DFT results

reaction Ti(N(CH3)2)2Cl2* + H* → Ti(N(CH3)2)Cl2* + HN(CH3)2* on Si-terminated C54-TiSi2(111) precovered with 13.9 H per nm², A = 1.36 nm²; rev-vdW-DF2 (remark: the surface itself rearranges; the layer rearranges into a higher form than its reference, and a lower one may exist; may include a further rebuilding of the surface; the barrier may be too low, as DFT didn't follow the whole path; DFT didn't follow the whole path); Ti-N distance in the transition state (breaking bond) 1.98 Å; N-H distance in the transition state (forming bond) 1.48 Å; magnitude of the transition state's imaginary frequency (rigid slab) 1386 cm-1; net Bader charge on the adsorbate in the transition state -0.33 e; zero-point correction to the forward barrier -0.03 eV